Q: What does r²SCAN+D3(BJ) give for hexagonal V4ZnAlC2 (#187) (uniaxial strain ε = +1% along [1-100])?
A: The density of states within about 0.2 eV of the Fermi energy is 0.590 states/eV per atom, the strain energy is 1.064 meV per atom and the uniaxial stress (tension positive) is 3.068 GPa.

Q: What does r²SCAN give for orthorhombic Ga5N2P2As (#22)?
A: The crystallographic density Dx is 5.120 g/cc and the avg. NN distance rNN is 2.187 Å.

Q: What does rVV10 give for monoclinic C4H10N4O2 (#14) (remark: doubtful)?
A: The electron effective mass is 2.72 m0.

Q: What does r²SCAN give for tetragonal Mo2VSi2 (#127) (keeping the Ti2VSi2 lattice)?
A: The avg. NN distance rNN is 2.493 Å and the average distance from the Mo site to its 6 nearest neighbors is 2.579 Å.

Q: What does r²SCAN give for trigonal GaAlN2 (#156) (P3m1 site ordering, fraction of unlike pairs = 25%)?
A: The E_f is -1.18 eV per atom.

Q: What does GGA-PBEsol give for tetragonal Y2Pt4ZnIn3 (#115)?
A: The reflectance (589 nm) is 53.84 %, the n(589 nm) is 2.108, the extinction coefficient at 589 nm is 2.933, the n(193 nm) is 1.258 and the extinction coefficient at 193 nm is 1.629.

Q: What does GGA-PBEsol give for HgTl2PbBr4 (C2/m) (-1.5% biaxial strain in the (100) plane, other dimensions held)?
A: The reciprocal of the direction-averaged inverse hole effective mass is 0.402 m0, the strain energy is 2.787 meV per atom and the half-trace of the in-plane stress tensor (compression negative) is -0.861 GPa.

Q: What does r²SCAN give for trigonal Cd5BeSSe5 (#156)?
A: The volume per atom is 26.5 Å3/atom.